First-principles data

At the DFT (r2SCAN) level, Sn2CuSeS3 (space group R-3m) shows a lattice parameter a of 7.588 Å and a unit cell dimension c of 18.62 Å.

At the DFT (r2SCAN) level, BaSr2Ca4 (space group P3m1) shows a lattice parameter a of 4.102 Å and a unit cell dimension c of 23.84 Å.